DFT results

Si(110) with a monolayer of H (one on each outermost Si atom), etch step (*Si)(*SiH)2SiF + HF(g) + H2O(g) → (*Si)(*SiH)SiF2 + *SiH2 + H2O(g) (HF breaking the Si-Si chain bond, with H2O as the proton's relay), 1.25 nm² cell
functional: r2SCAN+rVV10
length of the new Si-F bond in the product: 1.62 Å
length of the new Si-H bond in the product: 1.50 Å